Calculated properties

[r2SCAN meta-GGA] MoYN3 [C2/c]: largest principal value of the r2SCAN BTE lattice thermal conductivity tensor at 300 K = 8.60 W m-1 K-1
[r2SCAN+rVV10] AlSe [P63/mmc]: largest principal value of the r2SCAN BTE lattice thermal conductivity tensor at 300 K = 35.22 W m-1 K-1
[r2SCAN+rVV10] Zn2MgP2 [P42/nmc], temperature: 300: largest principal value of the r2SCAN BTE lattice thermal conductivity tensor at 300 K = 2.11 W m-1 K-1, direction-averaged phonon thermal conductivity of the isotopically pure crystal at 300 K from the Boltzmann transport equation with r2SCAN = 2.13 W m-1 K-1, relative weight of four-phonon processes in the scattering of heat-conducting phonons at 300 K (r2SCAN Boltzmann transport) = 9.0 %, r2SCAN BTE mean free path Λ_50 at 50% thermal conductivity accumulation at 300 K = 44.1 nm, r2SCAN phonon thermal conductivity in the a direction at 300 K from Boltzmann transport theory = 2.11 W m-1 K-1, lattice contribution to the thermal conductivity along b at 300 K (Boltzmann transport, r2SCAN meta-GGA) = 2.11 W m-1 K-1
[r2SCAN+rVV10] CdCu2SiTeSe3 [Cm]: largest principal value of the r2SCAN BTE lattice thermal conductivity tensor at 300 K = 3.49 W m-1 K-1